clean (111) surface of copper, surface Cu atom (bonded to 9 Cu, and to O of the adsorbate; 0.1 Å above the adsorbate-free surface's top heavy atom) beside the adsorbed product of the step MoO2Cl* → MoO2* + Cl* (earlier: MoO2Cl2 dissociates at its bond to Cl), coverage 1.14 per nm² by r2SCAN ΔSCF on r2SCAN+rVV10 geometries (remark: its lab check passed, but had no case like this; the product may have lower forms) -> core-level Cu 2p3/2 binding energy (from the Fermi level, calibrated to one measured line) 932.48 eV, core-level Cu 2p3/2 binding-energy shift (relative to the substrate's own line) -0.32 eV, initial-state part of the Cu 2p3/2 shift (relative to the substrate's own line) -0.29 eV, final-state (screening) part of the Cu 2p3/2 shift (relative to the substrate's own line) -0.03 eV
reaction WO(Cp)* → WO* + (Cp)* on W(110) by rev-vdW-DF2 (remark: this method puts whole depositions too far uphill) -> reaction energy (each species adsorbed separately) 0.37 eV